monoclinic Sr2RhZn2 (C2/m) | DFT (r2SCAN) | plasma frequency 2.87 eV | √⟨v_F²⟩ 4.23 ×10⁵ m/s | resistivity–mean free path product (ρλ) 27.6 ×10⁻¹⁶ Ω m² | minimum plasma energy ħω_p 2.19 eV | maximum plasma frequency 3.19 eV | ρ × λ (best axis) 21.5 ×10⁻¹⁶ Ω m²
Ta4W5Mo4 (C2/m) | DFT (r2SCAN) | plasma frequency 5.96 eV | √⟨v_F²⟩ 7.13 ×10⁵ m/s | resistivity–mean free path product (ρλ) 10.6 ×10⁻¹⁶ Ω m² | minimum plasma energy ħω_p 5.58 eV | maximum plasma frequency 6.32 eV | ρ × λ (best axis) 9.52 ×10⁻¹⁶ Ω m²
tetragonal Y5AgAl2 (I4/mcm) | DFT (r2SCAN) | plasma frequency 1.45 eV | √⟨v_F²⟩ 1.74 ×10⁵ m/s | resistivity–mean free path product (ρλ) 44.9 ×10⁻¹⁶ Ω m² | minimum plasma energy ħω_p 1.39 eV | maximum plasma frequency 1.48 eV | ρ × λ (best axis) 44.2 ×10⁻¹⁶ Ω m²
monoclinic Sr3Mg7Pt4 (C2/m) | DFT (r2SCAN) | plasma frequency 3.67 eV | √⟨v_F²⟩ 5.35 ×10⁵ m/s | resistivity–mean free path product (ρλ) 20.8 ×10⁻¹⁶ Ω m² | minimum plasma energy ħω_p 3.25 eV | maximum plasma frequency 4.02 eV | ρ × λ (best axis) 17.5 ×10⁻¹⁶ Ω m²
hexagonal Zr2Fe3Ru (P6_3/mmc) | DFT (r2SCAN) | plasma frequency 2.76 eV | √⟨v_F²⟩ 2.82 ×10⁵ m/s | resistivity–mean free path product (ρλ) 19.6 ×10⁻¹⁶ Ω m² | minimum plasma energy ħω_p 2.33 eV | maximum plasma frequency 3.45 eV | ρ × λ (best axis) 12.7 ×10⁻¹⁶ Ω m²
tetragonal Sc2MgTiN (P4/mmm) | DFT (r2SCAN) | plasma frequency 3.01 eV | √⟨v_F²⟩ 3.21 ×10⁵ m/s | resistivity–mean free path product (ρλ) 17.8 ×10⁻¹⁶ Ω m² | minimum plasma energy ħω_p 2.92 eV | maximum plasma frequency 3.19 eV | ρ × λ (best axis) 15.8 ×10⁻¹⁶ Ω m²
tetragonal Mg2TiSn (P4/mmm) | DFT (r2SCAN) | plasma frequency 2.49 eV | √⟨v_F²⟩ 4.27 ×10⁵ m/s | resistivity–mean free path product (ρλ) 36.3 ×10⁻¹⁶ Ω m² | minimum plasma energy ħω_p 1.99 eV | maximum plasma frequency 2.71 eV | ρ × λ (best axis) 30.2 ×10⁻¹⁶ Ω m²
orthorhombic Mg2Zn2In (Cmmm) | DFT (r2SCAN) | plasma frequency 8.42 eV | √⟨v_F²⟩ 12.8 ×10⁵ m/s | resistivity–mean free path product (ρλ) 9.30 ×10⁻¹⁶ Ω m² | minimum plasma energy ħω_p 7.93 eV | maximum plasma frequency 9.04 eV | ρ × λ (best axis) 8.39 ×10⁻¹⁶ Ω m²
tetragonal VRhPd (I4mm) | DFT (r2SCAN) | plasma frequency 4.38 eV | √⟨v_F²⟩ 3.83 ×10⁵ m/s | resistivity–mean free path product (ρλ) 10.9 ×10⁻¹⁶ Ω m² | minimum plasma energy ħω_p 3.07 eV | maximum plasma frequency 4.90 eV | ρ × λ (best axis) 8.86 ×10⁻¹⁶ Ω m²
rhombohedral BaRh2Cu (R3m) | DFT (r2SCAN) | plasma frequency 3.24 eV | √⟨v_F²⟩ 3.31 ×10⁵ m/s | resistivity–mean free path product (ρλ) 18.3 ×10⁻¹⁶ Ω m² | minimum plasma energy ħω_p 0.88 eV | maximum plasma frequency 3.92 eV | ρ × λ (best axis) 12.4 ×10⁻¹⁶ Ω m²
Ca2Cu7Zn (P-4m2) | DFT (r2SCAN) | plasma frequency 5.44 eV | √⟨v_F²⟩ 7.02 ×10⁵ m/s | resistivity–mean free path product (ρλ) 12.3 ×10⁻¹⁶ Ω m² | minimum plasma energy ħω_p 4.49 eV | maximum plasma frequency 5.86 eV | ρ × λ (best axis) 10.9 ×10⁻¹⁶ Ω m²
orthorhombic Ra2Au (Pnnm) | DFT (r2SCAN) | plasma frequency 2.56 eV | √⟨v_F²⟩ 4.17 ×10⁵ m/s | resistivity–mean free path product (ρλ) 33.8 ×10⁻¹⁶ Ω m² | minimum plasma energy ħω_p 2.02 eV | maximum plasma frequency 2.89 eV | ρ × λ (best axis) 29.3 ×10⁻¹⁶ Ω m²
orthorhombic RhPd14Ga (Amm2) | DFT (r2SCAN) | plasma frequency 3.87 eV | √⟨v_F²⟩ 2.69 ×10⁵ m/s | resistivity–mean free path product (ρλ) 11.0 ×10⁻¹⁶ Ω m² | minimum plasma energy ħω_p 2.93 eV | maximum plasma frequency 4.30 eV | ρ × λ (best axis) 9.02 ×10⁻¹⁶ Ω m²
monoclinic MgPdGa3 (P2_1/c) | DFT (r2SCAN) | plasma frequency 4.54 eV | √⟨v_F²⟩ 6.57 ×10⁵ m/s | resistivity–mean free path product (ρλ) 16.8 ×10⁻¹⁶ Ω m² | minimum plasma energy ħω_p 3.52 eV | maximum plasma frequency 5.18 eV | ρ × λ (best axis) 13.3 ×10⁻¹⁶ Ω m²
hexagonal MgAg3Al2 (P6_3/mmc) | DFT (r2SCAN) | plasma frequency 6.86 eV | √⟨v_F²⟩ 10.6 ×10⁵ m/s | resistivity–mean free path product (ρλ) 11.7 ×10⁻¹⁶ Ω m² | minimum plasma energy ħω_p 6.76 eV | maximum plasma frequency 6.91 eV | ρ × λ (best axis) 11.7 ×10⁻¹⁶ Ω m²
tetragonal Sc3AgO (I4/mcm) | DFT (r2SCAN) | plasma frequency 1.75 eV | √⟨v_F²⟩ 2.76 ×10⁵ m/s | resistivity–mean free path product (ρλ) 45.4 ×10⁻¹⁶ Ω m² | minimum plasma energy ħω_p 1.55 eV | maximum plasma frequency 2.10 eV | ρ × λ (best axis) 33.5 ×10⁻¹⁶ Ω m²